Simulation summary

G0W0@ωB97X-D3(BJ)//ωB97X-D3(BJ) run on gaseous SnCl4(PMe3), name: tetrachloro(trimethylphosphine)tin (remark: not checked against measurements) finished: IE of occupied level 8, numbered from the top with degenerate levels merged = 14.9 eV, IE of occupied level 9, numbered from the top with degenerate levels merged = 15.4 eV, IE of occupied level 10, numbered from the top with degenerate levels merged = 16.1 eV, IE of occupied level 11, numbered from the top with degenerate levels merged = 16.1 eV, IE of occupied level 12, numbered from the top with degenerate levels merged = 16.8 eV, IE of occupied level 13, numbered from the top with degenerate levels merged = 19.2 eV
G0W0@ωB97X-D3(BJ)//ωB97X-D3(BJ) run on gaseous Al(CH2Ph)Cl2, name: (benzyl)dichloroaluminium (remark: not checked against measurements) finished: IE of occupied level 8, numbered from the top with degenerate levels merged = 12.4 eV, IE of occupied level 9, numbered from the top with degenerate levels merged = 13.3 eV, IE of occupied level 10, numbered from the top with degenerate levels merged = 13.3 eV, IE of occupied level 11, numbered from the top with degenerate levels merged = 13.9 eV, IE of occupied level 12, numbered from the top with degenerate levels merged = 14.3 eV, IE of occupied level 13, numbered from the top with degenerate levels merged = 14.6 eV
G0W0@ωB97X-D3(BJ)//ωB97X-D3(BJ) run on gaseous GaHMeCl, name: chlorohydrido(methyl)gallium (remark: not checked against measurements) finished: IE of occupied level 8, numbered from the top with degenerate levels merged = 24.3 eV, IE of occupied level 9, numbered from the top with degenerate levels merged = 26.9 eV, IE of occupied level 10, numbered from the top with degenerate levels merged = 26.9 eV
G0W0@ωB97X-D3(BJ)//ωB97X-D3(BJ) run on gaseous InMe(NH3), name: ammine(methyl)indium (remark: not checked against measurements) finished: IE of occupied level 8, numbered from the top with degenerate levels merged = 23.1 eV, IE of occupied level 9, numbered from the top with degenerate levels merged = 28.5 eV
G0W0@ωB97X-D3(BJ)//ωB97X-D3(BJ) run on gaseous Ga(GeH3)Cl2, name: dichloro(germyl)gallium (remark: not checked against measurements) finished: IE of occupied level 8, numbered from the top with degenerate levels merged = 15.4 eV, IE of occupied level 9, numbered from the top with degenerate levels merged = 19.1 eV, IE of occupied level 10, numbered from the top with degenerate levels merged = 24.4 eV, IE of occupied level 11, numbered from the top with degenerate levels merged = 25.0 eV, IE of occupied level 12, numbered from the top with degenerate levels merged = 27.5 eV, IE of occupied level 13, numbered from the top with degenerate levels merged = 27.5 eV
G0W0@ωB97X-D3(BJ)//ωB97X-D3(BJ) run on gaseous AlH(NEtMe2), name: (ethyldimethylamine)hydridoaluminium (remark: not checked against measurements) finished: IE of occupied level 8, numbered from the top with degenerate levels merged = 14.7 eV, IE of occupied level 9, numbered from the top with degenerate levels merged = 15.6 eV, IE of occupied level 10, numbered from the top with degenerate levels merged = 16.5 eV, IE of occupied level 11, numbered from the top with degenerate levels merged = 17.1 eV, IE of occupied level 12, numbered from the top with degenerate levels merged = 17.4 eV, IE of occupied level 13, numbered from the top with degenerate levels merged = 20.2 eV
G0W0@ωB97X-D3(BJ)//ωB97X-D3(BJ) run on gaseous PH2(OMe), name: methoxyphosphine (remark: not checked against measurements) finished: IE of occupied level 8, numbered from the top with degenerate levels merged = 20.3 eV, IE of occupied level 9, numbered from the top with degenerate levels merged = 23.3 eV, IE of occupied level 10, numbered from the top with degenerate levels merged = 32.0 eV
G0W0@ωB97X-D3(BJ)//ωB97X-D3(BJ) run on gaseous SnF2(NH2)2, name: diamidodifluorotin (remark: not checked against measurements) finished: IE of occupied level 8, numbered from the top with degenerate levels merged = 27.3 eV, IE of occupied level 9, numbered from the top with degenerate levels merged = 35.5 eV
G0W0@ωB97X-D3(BJ)//ωB97X-D3(BJ) run on gaseous SnCl2(SMe2), name: dichloro(dimethyl sulfide)tin (remark: not checked against measurements) finished: IE of occupied level 8, numbered from the top with degenerate levels merged = 15.2 eV, IE of occupied level 9, numbered from the top with degenerate levels merged = 15.3 eV, IE of occupied level 10, numbered from the top with degenerate levels merged = 15.6 eV, IE of occupied level 11, numbered from the top with degenerate levels merged = 16.3 eV, IE of occupied level 12, numbered from the top with degenerate levels merged = 16.4 eV, IE of occupied level 13, numbered from the top with degenerate levels merged = 20.7 eV
G0W0@ωB97X-D3(BJ)//ωB97X-D3(BJ) run on gaseous CCl3I, name: trichloroiodomethane (remark: not checked against measurements) finished: IE of occupied level 8, numbered from the top with degenerate levels merged = 22.7 eV, IE of occupied level 9, numbered from the top with degenerate levels merged = 26.0 eV, IE of occupied level 10, numbered from the top with degenerate levels merged = 29.1 eV
G0W0@ωB97X-D3(BJ)//ωB97X-D3(BJ) run on gaseous Mg(CF3)Cl, name: chloro(trifluoromethyl)magnesium (remark: not checked against measurements) finished: IE of occupied level 8, numbered from the top with degenerate levels merged = 19.4 eV, IE of occupied level 9, numbered from the top with degenerate levels merged = 22.8 eV, IE of occupied level 10, numbered from the top with degenerate levels merged = 24.5 eV, IE of occupied level 11, numbered from the top with degenerate levels merged = 37.4 eV, IE of occupied level 12, numbered from the top with degenerate levels merged = 39.7 eV
G0W0@ωB97X-D3(BJ)//ωB97X-D3(BJ) run on gaseous SnMe3(SiH3), name: trimethyl(silyl)tin (remark: not checked against measurements) finished: IE of occupied level 8, numbered from the top with degenerate levels merged = 21.9 eV, IE of occupied level 9, numbered from the top with degenerate levels merged = 22.4 eV